First-principles data

Formula	Symmetry	Case	Functional	Substitution energy [eV]
HfSnS3Se	P-1	Cl substituting for Se, 1 in 4	optB88-vdW	-0.6
CdZn5S5Se	Cm	phosphorus incorporated on the sulfur sublattice (PS) (site 1 of 5), 1 in 15	MACE-MPA-0 (machine-learned potential)	1.5